Computed values

When C15 Ir₂Sc (Fd3̄m) is calculated with r2SCAN meta-GGA, the crystallographic density Dx is 14.32 g/cm³, the cohesive energy is 6.90 eV atom⁻¹ and the DOS(EF) is 0.606 per eV per atom.
When SrZnO2 (P3121) is calculated with r2SCAN meta-GGA, the crystallographic density Dx is 5.06 g/cm³, the E_hull (compound itself excluded from the hull) is 27 meV/atom and the cohesive energy is 4.53 eV atom⁻¹.
When CrO₆ScTe (P321) is calculated with r2SCAN meta-GGA, the crystallographic density Dx is 5.32 g/cm³, the E_hull (compound itself excluded from the hull) is 8 meV/atom and the cohesive energy is 5.26 eV atom⁻¹.
We ran r2SCAN+rVV10 on Ba₃O₉Ru₂Sr (C2/c) and found that its crystallographic density Dx is 6.11 g/cm³, its E_hull (compound itself excluded from the hull) is -30 meV/atom and its cohesive energy is 5.55 eV atom⁻¹.
We ran r2SCAN+rVV10 on chalcopyrite InLiTe₂ (I4̄2d) and found that its crystallographic density Dx is 4.77 g/cm³, its E_hull (compound itself excluded from the hull) is -33 meV/atom and its cohesive energy is 3.05 eV atom⁻¹. In the lab, InLiTe2 (I-42d) shows a density of 4.87 g/cm³ (tetragonal).
When ScCd15 (P4/mmm) is calculated with r2SCAN meta-GGA, the crystallographic density Dx is 8.32 g/cm³, the E_hull (compound itself excluded from the hull) is 36 meV/atom, the cohesive energy is 1.28 eV atom⁻¹ and the DOS(EF) is 0.40 per eV per atom.
When O₂₂Ti₁₃ (P1̄) is calculated with r2SCAN meta-GGA, the crystallographic density Dx is 4.34 g/cm³, the E_hull (compound itself excluded from the hull) is 4 meV/atom, the cohesive energy is 6.76 eV atom⁻¹ and the DOS(EF) is 0.33 per eV per atom.
When Cu₁₆Mg₆Si₇ (Fm3̄m) is calculated with r2SCAN meta-GGA, the crystallographic density Dx is 5.81 g/cm³, the E_hull (compound itself excluded from the hull) is -13 meV/atom, the cohesive energy is 3.82 eV atom⁻¹ and the DOS(EF) is 0.19 per eV per atom. Measurements on it find a density of 5.57 g/cm³ (Th6Mn23 type).
When SrPtIn4 (Cmcm) is calculated with r2SCAN meta-GGA, the crystallographic density Dx is 8.35 g/cm³, the E_hull (compound itself excluded from the hull) is -2 meV/atom, the cohesive energy is 3.46 eV atom⁻¹ and the DOS(EF) is 0.32 per eV per atom.
We ran r2SCAN meta-GGA on FeP₄Si₄ (P1) and found that its crystallographic density Dx is 3.39 g/cm³, its E_hull (compound itself excluded from the hull) is -24 meV/atom and its cohesive energy is 4.36 eV atom⁻¹.
We ran B3LYP on Y8TiV7O32 (I-4) and found that its crystallographic density Dx is 4.63 g/cm³ and its E_hull (compound itself excluded from the hull) is 88 meV/atom.
We ran r2SCAN+rVV10 on MoSb₃₂Sm₁₆Zn₇ (I4̄2m) and found that its crystallographic density Dx is 7.57 g/cm³, its E_hull (compound itself excluded from the hull) is 32 meV/atom and its DOS(EF) is 0.24 per eV per atom.